{"formula": "ScZr4C4O", "sg": "I4/mmm", "xc": "phonons alone in r2SCAN, at 300 K", "electron MFP at room temperature (r²SCAN, incl. SOC correction if any) [nm]": 12.6, "resistivity due to electron-phonon scattering at room temperature [micro-ohm cm]": 20.51}
{"formula": "V2O5 (vanadia)", "sg": "P4_2/mbc", "xc": "r2SCAN+U", "ε_∞": 4.65, "lowest optic-mode frequency ω_opt,min [cm⁻¹]": -18, "highest Γ-point phonon frequency including LO–TO splitting [cm⁻¹]": 1094, "refractive index for light polarised along the slowest principal axis": 2.31, "largest principal value of Z*(V) [e]": 7.95, "experiment": "V2O5 (Pmmn): electronic permittivity 4"}
{"formula": "Ba2SrC6F5", "sg": "P-6m2", "xc": "r2SCAN", "E_compound − E_competing phases [meV per atom]": 37, "density of states at the Fermi level [per eV per atom]": 0.12}
{"formula": "Ba6NiIn2", "sg": "P2_1/c", "xc": "r2SCAN", "largest site-resolved magnetic moment [Bohr magnetons]": 0.32, "net magnetization [T]": 0.06, "magnitude of the spin polarization at the Fermi level [%]": 92, "ferromagnetic stabilization energy relative to the lowest competing magnetic order [meV per magnetic atom]": 81}
{"formula": "HfTiO4", "sg": "Pca21", "xc": "r2SCAN", "modulus of rigidity (G) [GPa]": 95, "Young's modulus E [GPa]": 244}
{"formula": "MnCrVO6", "sg": "P2_1", "xc": "r2SCAN+U", "theoretical density [g/cc]": 4.84, "E_compound − E_competing phases [meV per atom]": 44}
{"formula": "NdNiSb2", "sg": "P4/nmm", "xc": "r2SCAN", "remark": "4f moments left out", "net magnetization [Bohr magnetons per atom]": 0.00}
{"formula": "Sn2O3 (tin sesquioxide)", "sg": "R-3", "xc": "HSEsol", "mean atomic volume [A^3/atom]": 17.2}